{"formula": "Ti2MoFe5B2", "sg": "No. 127", "xc": "r2SCAN", "electronic density of states at the Fermi level N(E_F) [per eV per atom]": 0.091}
{"formula": "MgRh6Zn", "sg": "No. 12", "xc": "r2SCAN", "electronic density of states at the Fermi level N(E_F) [per eV per atom]": 0.65}